{"compound": "Bi_3 on β-Si3N4(10-10) (4.5 NH2 nm⁻² and 4.5 NH nm⁻²)", "system": "unreacted with the surface", "method": "rev-vdW-DF2", "remark": "the same calculation in r2SCAN+rVV10 missed its lab check", "ΔE(upright or heaped − flat-lying) [eV]": -0.11}